We ran HSE12s on ScPt<sub>2</sub>Ga<sub>4</sub> (R-3m) and found that its N(E) within ~0.2 eV of E<sub>F</sub> is 0.168 states/eV per atom.
We ran MS-PBEl on In<sub>2</sub>Ga<sub>2</sub>Sb<sub>3</sub>As (P3m1) ((0001) in-plane biaxial strain of +3%) and found that its N(E) within ~0.2 eV of E<sub>F</sub> is 0.085 states/eV per atom and its ⟨σ<sub>∥</sub>⟩ (tension positive) is 2.748 GPa.
We ran r²SCAN on CaMgRh<sub>2</sub>Ge<sub>2</sub> (P-3m1) and found that its N(E) within ~0.2 eV of E<sub>F</sub> is 0.533 states/eV per atom, its direction-averaged Drude plasma frequency is 4.800 eV, its basal-plane Drude plasma energy ħω_p is 5.429 eV, its intraband plasma energy for polarisation parallel to the c axis is 3.190 eV, its (ρλ)_avg over directions is 12.90 10⁻¹⁶ Ω m² and its basal-plane ρλ is 10.83 10⁻¹⁶ Ω m².
When V<sub>4</sub>GaSn (P4/mmm) (fixed V<sub>4</sub>GaGe cell) is calculated with PBEsol, the N(E) within ~0.2 eV of E<sub>F</sub> is 0.681 states/eV per atom.
When PtPd (P-6m2) is calculated with PBEsol, the N(E) within ~0.2 eV of E<sub>F</sub> is 2.007 states/eV per atom, the Fermi velocity averaged over the Fermi surface is 2.795 10⁵ m/s, the direction-averaged Drude plasma frequency is 6.427 eV, the basal-plane Drude plasma energy ħω_p is 7.086 eV, the intraband plasma energy for polarisation parallel to the c axis is 4.849 eV and the (ρλ)_avg over directions is 4.778 10⁻¹⁶ Ω m².
When TaNbGe (Fmmm) is calculated with r²SCAN, the N(E) within ~0.2 eV of E<sub>F</sub> is 0.607 states/eV per atom.
We ran HSE06 on Ca2Cu2NAs (P-6m2) and found that its N(E) within ~0.2 eV of E<sub>F</sub> is 0.042 states/eV per atom.
We ran LDA (VWN) on Zn<sub>3</sub>CoN (P4/mmm) (+2% uniaxial strain parallel to [001]) and found that its N(E) within ~0.2 eV of E<sub>F</sub> is 0.439 states/eV per atom, its spin polarization ratio near the Fermi energy is -9.23 % and its largest on-site spin moment is 0.536 μ_B.
When Nb2NiSi2 (Immm) is calculated with HISS, the N(E) within ~0.2 eV of E<sub>F</sub> is 0.163 states/eV per atom.
We ran r²SCAN on BePd<sub>2</sub> (I4/mmm) and found that its N(E) within ~0.2 eV of E<sub>F</sub> is 0.304 states/eV per atom, its Fermi velocity averaged over the Fermi surface is 8.570 10⁵ m/s, its direction-averaged Drude plasma frequency is 7.140 eV, its basal-plane Drude plasma energy ħω_p is 7.393 eV, its intraband plasma energy for polarisation parallel to the c axis is 6.604 eV and its (ρλ)_avg over directions is 9.233 10⁻¹⁶ Ω m².
When hexagonal VSi<sub>2</sub> is calculated with LDA (VWN), the N(E) within ~0.2 eV of E<sub>F</sub> is 0.584 states/eV per atom.
When SrHg<sub>3</sub>Ga (I4mm) (+1.5% strain along [100], no Poisson relaxation) is calculated with r2SCAN+SOC, the N(E) within ~0.2 eV of E<sub>F</sub> is 0.418 states/eV per atom.
When Sn2SiGe2 (R3m) (at 8 GPa) is calculated with vdW-DF3-opt1, the N(E) within ~0.2 eV of E<sub>F</sub> is 0.119 states/eV per atom.
We ran TM on CuAu<sub>2</sub>AsTe<sub>4</sub> (I-42m) and found that its N(E) within ~0.2 eV of E<sub>F</sub> is 0.457 states/eV per atom.
When Au<sub>2</sub>Al (Cmc2<sub>1</sub>) is calculated with PBEsol, the N(E) within ~0.2 eV of E<sub>F</sub> is 0.273 states/eV per atom.
When Cr<sub>3</sub>Si (Pm-3n) ((001) in-plane biaxial strain of -2.4%) is calculated with revTPSS, the N(E) within ~0.2 eV of E<sub>F</sub> is 0.633 states/eV per atom, the strain energy per atom is 25.67 meV atom⁻¹ and the ⟨σ<sub>∥</sub>⟩ (tension positive) is -16.10 GPa.